Simulation summary

SnSi₃C₂Ge₂ (Pmm2, no. 25), +2.4% (001) biaxial strain, out-of-plane dimension fixed; r2SCAN meta-GGA (remark: doubtful); energy relative to the unstrained cell: 13.60 meV/atom
monoclinic zirconium oxide (P2₁/c, no. 14), +2% (001) biaxial strain; rigid-ion Morse (force field); energy relative to the unstrained cell: 15.46 meV/atom; mean in-plane stress, positive in tension: 10.32 GPa
Al₁₃Os₄ (C2/m, no. 12), [001], [010] shear strain component = +3.6%; PET-OMAD-S (machine-learned potential); energy relative to the unstrained cell: 4.974 meV/atom; shear stress: 2.924 GPa
rock-salt lead(II) telluride, +2.4% axial strain along [001] at fixed cross-section; GGA-PBEsol; energy relative to the unstrained cell: 6.636 meV/atom; uniaxial stress, positive in tension: 2.609 GPa
Ba₂TiSnO₆ (P4/mmm, no. 123), +3% (001) biaxial strain; GGA-PBEsol; energy relative to the unstrained cell: 21.99 meV/atom; mean in-plane stress, positive in tension: 8.425 GPa
Nb₂WMo (Cmm2, no. 35), +0.8% strain applied along the [100] axis; PET-MAD-S 1.6 (machine-learned potential); energy relative to the unstrained cell: 0.647 meV/atom; uniaxial stress, positive in tension: 1.524 GPa
dicobalt boride (Co₂B) (I4/mcm, no. 140), +1% (001) biaxial strain; SevenNet-0 (machine-learned potential); energy relative to the unstrained cell: 1.921 meV/atom; mean in-plane stress, positive in tension: 3.432 GPa
hafnium titanate (HfTiO₄) (Pmmm, no. 47), +2% (001) biaxial strain, out-of-plane dimension fixed; r2SCAN meta-GGA (remark: doubtful); energy relative to the unstrained cell: 16.86 meV/atom